neutral Mo atom interacting with a neutral Cs atom in vacuum, lowest electronic state found, relative to the separate atoms
functional: scalar-relativistic r²SCAN
remark: not checked against measurements
potential energy of interaction with the atoms 0.8 Å apart: 653.8 eV
potential energy of interaction with the atoms 0.9 Å apart: 418.4 eV
potential energy of interaction with the atoms 1 Å apart: 276.2 eV
potential energy of interaction with the atoms 1.1 Å apart: 184.6 eV
potential energy of interaction with the atoms 1.2 Å apart: 124.2 eV
potential energy of interaction with the atoms 1.3 Å apart: 84.37 eV

cleavage of CH₃ from Si(CH₃)₃(OC(CF₃)(CHC(CF₃)(O))) to form Si(CH₃)₂(OC(CF₃)(CHC(CF₃)(O))) on Ru(0001) (reactant and both products adsorbed)
functional: RPBE//rev-vdW-DF2
transition-state energy referenced to the vapour-phase reactant: 1.27 eV

the reaction Pt(CH3)2(cod)* → Pt(CH2)(CH3)(cod)* + H* on Si-terminated PtSi(011) (axes b < a < c), cod: 1,5-cyclooctadiene
functional: rev-vdW-DF2
remark: it probably has a faster way to split
dTS(C-H), breaking bond: 2.02 Å
absolute value of the transition-state imaginary frequency, frozen slab: 472 cm⁻¹
transition-state net Bader charge of the adsorbate: -1.50 e
ΔE_ZPE‡ for the forward reaction: -0.17 eV

gaseous AlCl3(NCMe), name: (acetonitrile)trichloroaluminium
functional: ωB97M-V//ωB97X-D3(BJ)
C 2p contribution to the orbital occupied by the extra electron at the optimized anion geometry: 38 %
N 2p contribution to the orbital occupied by the extra electron at the optimized anion geometry: 35 %
C 2s contribution to the orbital occupied by the extra electron at the optimized anion geometry: 11 %
H 1s contribution to the orbital occupied by the extra electron at the optimized anion geometry: 5 %
portion of the geometry-optimised anion's extra-electron orbital falling outside the shells occupied in the free atoms: 7 %
rms radius of the added electron's orbital at the anion equilibrium geometry: 1.7 Å

gas-phase dissociative electron attachment e⁻ + cod → C8H11⁻ (SMILES [CH]1/C=C\CC/C=C\C1) + H, parent molecule: 1,5-cyclooctadiene
functional: PBE0-D3(BJ)//ωB97X-D3(BJ)
remark: not checked against measurements
thermodynamic threshold energy at 0 K: 2.94 eV

OH⁻-mediated Ta–O bond scission in the Ta₂O₅ model cluster TaO(OH)₂-OTaO(OH)₂ in water, 3 further explicit waters, etchant at 1 mol/L, hydrolysis
functional: ωB97M-V/SMD//B3LYP-D4
remark: this method missed its lab check; includes the metal's uptake of water; the metal may hold too few waters; forms with a further bridge, which can be much lower, were left out
Gibbs free energy of association of the separated reactants into the reactant complex at 25 °C: -122.7 kJ mol⁻¹
free energy barrier to Ta–O bond breaking measured from the isolated reactants at 25 °C: -46.4 kJ mol⁻¹
free energy of the product complex with respect to the isolated reactants at 25 °C: -62.4 kJ mol⁻¹

reaction AlH(N(CH3)2)2* → Al(N(CH3)2)2* + H* on Al-terminated θ-CuAl2(001)
functional: harmonic transition-state theory on rev-vdW-DF2
remark: this method missed its lab check on barriers
decadic logarithm of the forward rate coefficient in s⁻¹ at 200 °C: 5.9
decadic logarithm of the forward rate coefficient in s⁻¹ at 300 °C: 7.4
decadic logarithm of the forward rate coefficient in s⁻¹ at 400 °C: 8.4
log10 of the site-normalized backward rate constant in s⁻¹ at unit coverages, 300 °C: 10.2
log10 γ at 300 °C, γ = reaction probability per gas-surface collision: 0.0

a-Ga-Zn-O (cation ratio Ga:Zn = 5:1), Ga atom (bonded to 5 O at 1.89 to 2.09 Å), defect-free, quenched sample 2
functional: r²SCAN with semicore states
remark: such values missed their lab check; a learned potential made the glass
C_Q (e²qQ/h) of ⁷¹Ga: -20.6 MHz

nonpolar orthorhombic Pbcn HfO₂ co-doped with 6.25% Y on the cation sublattice and 3.12% F on the anion sublattice, stress-free, one quasi-random Hf30Y2O62F2 cell
functional: r2SCAN
remark: not checked against measurements
min(apc, bpc, cpc): 4.932 Å
intermediate pseudocubic lattice constant: 5.241 Å
maximum pseudocubic lattice parameter: 5.744 Å

Al-terminated Al₃Ta(110) with one Ta atom 1.3 Å below the surface replaced by O, O relaxes off the site
functional: RPBE on rescaled rev-vdW-DF2 geometries
remark: the same calculation in rev-vdW-DF2 missed its lab check on pure metals; metastable, as the impurity lies lower away from the site
reaction energy for substituting O for Ta, consuming H₂O(g) and releasing H₂(g) and Ta(s): 0.96 eV
E_seg (vs. equivalent site 4.0 Å deep, negative when this site is preferred): -0.18 eV

monoclinic zirconium(IV) oxide [P2₁/c, #14], osmium substitutional on zirconium, in its lowest form at each charge
functional: DD-r²SCAN
remark: the supercell may bias an open shell's anisotropy; not checked against measurements
lowest eigenvalue of the elastic dipole tensor in charge state -1, with the Fermi level at the VBM (positive for lattice expansion): -5.9 eV
middle principal elastic dipole moment at charge -1, Fermi level at VBM (sign convention: positive expands the crystal): 0.7 eV
highest elastic dipole principal value for the defect with charge -1, Fermi level at the top of the valence band (expansion positive): 4.5 eV

cubic Ca₅Pd₆Ge₆ [Im3̄m, #229], r2SCAN structure
functional: PBEsol
Fermi velocity averaged over the Fermi surface: 6.29 ×10⁵ m/s

cyclo[CH(SiH₃)CHCHCHCH]* on Si-terminated NiSi₂(111)
functional: optB88-vdW//rev-vdW-DF2
remark: the same calculation in rev-vdW-DF2 missed its lab check
E_ads (negative if bound): -1.37 eV
E_f [SiH₄(g)/CH₄(g)/H₂(g) reference]: 4.59 eV

fluorinated monoclinic HfO₂(1̄11) with 18.3 × 10¹⁴ F atoms/cm², one impact of a neutral 35 eV Ar atom, incident along the normal, on a line that passes 1.14 Å from F 1.0 Å above the top and 1.30 Å from Hf 0.5 Å below the top, slab at 0 K, at the moment of the greatest force on the projectile
functional: RPBE on r²SCAN geometries
remark: not checked against measurements; one trajectory, not a mean
potential energy relative to the slab at rest and the projectile at infinity: 7.91 eV

a shorted capacitor of tetragonal (P4mm) BaTiO3 (001) between Pt(001) electrodes, 17 cation planes thick, ending in BaO, fcc Pt strained to fit the film, abrupt single-domain model, at the interface that the polarization points toward
functional: r²SCAN+rVV10
remark: not checked against measurements
interlayer spacing between the last cation layer of the film and the first electrode layer: 3.14 Å
buckling Δz of the first electrode plane: 0.03 Å
electrode Bader charge (half nearest the interface): -1.78 e/nm²
average Bader charge of the film's outermost O atoms: -1.23 e
largest outward offset of the film's O from its terminal cation layer: -0.18 Å

otherwise H-passivated Si(001)-(2×1) surface, band of the bend of GeH bonded to three Si (2 modes per cell) at the reacting site before the step I* + H* → HI(g) (at facing atoms of two dimer rows (Si-I and Ge-H)), 2.4 nm² cell
functional: r²SCAN+rVV10
remark: not checked against measurements; this method's intensities are noisy on Si and Ge, and weak ones by twofold or more
infrared band strength per cell for out-of-plane polarisation: 0.4 km/mol

Ti(HCl)NCl3 adsorbed on N/Ti-terminated TiN(100)
functional: rev-vdW-DF2
remark: some starts fell apart, so it may be short-lived
net Bader charge of the adsorbate: -1.32 e
work function shift on adsorption at 1 adsorbate per 1.07 nm²: 1.18 eV
top harmonic vibrational frequency of the adsorbed species: 2682 cm⁻¹

CF₃ adsorbate on a clean NiSi(010) substrate, space group Pnma (No. 62, standard setting), b shortest, coverage 0.89 per nm², intact
functional: r²SCAN+rVV10
remark: the thin slab distorts; the surface is metastable, as it has a lower form; at best metastable, as a reacted form is lower in r2SCAN+rVV10
deformation energy of the surface: 0.05 eV
deformation energy of the adsorbate: 0.24 eV
interaction energy of the deformed adsorbate and surface: -3.00 eV
ΔEc,nl on adsorption (nonlocal dispersion term): -0.21 eV
ΔZPE of adsorption: 0.03 eV
top harmonic vibrational wavenumber of the adsorbate: 1126 cm⁻¹

F⁻-induced Si–O bond scission of SiH₃-OH in water, 3 further explicit waters, etchant at 1 mol/L, associative path
functional: r²SCAN-D4/SMD//B3LYP-D4
remark: this method missed its lab check
Gibbs free energy of association of the separated reactants into the reactant complex at 25 °C: 14.5 kJ mol⁻¹
ΔG‡(TS1) vs. separated reactants (Si–F formation, 25 °C): 36.7 kJ mol⁻¹
Gibbs free energy of the intermediate (adduct) relative to the separated reactants at 25 °C: 28.7 kJ mol⁻¹
free energy of the product complex with respect to the isolated reactants at 25 °C: 29.7 kJ mol⁻¹

surface-fluorinated α-Al₂O₃(0001), 10.2 F nm⁻², top Al atom (originally bonded to 3 F and 3 O) carrying 2 Me2amd (the surface has 2 F fewer; Me2amd = N,N'-dimethylacetamidinate), in a rebuilt form of the surface, 1.37 nm² cell
functional: r²SCAN+rVV10
remark: the starting site has a lower form; the surface has many rebuilt forms, and lower ones may exist
Bader atomic charge of Al: 2.58 e
overall QTAIM (Bader) charge of the ligands: -1.56 e
displacement of the Al atom away from the surface: 0.03 Å
shortest bond distance from the Al atom to the surface: 1.78 Å
remaining back-bond count of the Al atom to the surface: 4

fcc Ir(100) slab with one Ru adsorbate atom per surface supercell, 118 Å² surface cell
functional: r2SCAN
average Ir–Ru bond length between deposited atoms and the substrate: 2.68 Å

initially bare Pt(111), after adsorbing 5.0 H per nm², 0.80 nm² cell
functional: r²SCAN+rVV10
remark: r2SCAN+rVV10's magnetism here may be an artefact; this method missed its lab check on level shifts
electronic work function: 5.63 eV
Φ(modified) − Φ(unmodified): -0.17 eV

the aqueous equilibrium [Cu(H2O)6]²⁺ + C6H4O2²⁻ ⇌ [Cu(C6H4O2)(H2O)2] + 4 H2O, ligand, in any protonation state: catecholate
functional: ωB97M-V/C-PCM//B3LYP-D4 with no outer waters
remark: the same calculation in ωB97M-V/SMD missed its lab check; a ligand is largely a radical, so the oxidation state is only formal
log10 K_assoc at T = 25 °C: 41.1

interstitial O in the subsurface of Al/Ir-terminated IrAl(110), 2.0 O atoms/nm², most stable site 2.15 to 4.3 Å deep
functional: rev-vdW-DF2
remark: a whole plane shifted sideways, so it may depend on the slab's size
O local vibrational mode (LVM) frequency, lowest of three, host frozen: 415 cm⁻¹
middle of the three vibrational frequencies of O (host atoms fixed): 509 cm⁻¹
highest of the three O normal-mode frequencies in a rigid host: 666 cm⁻¹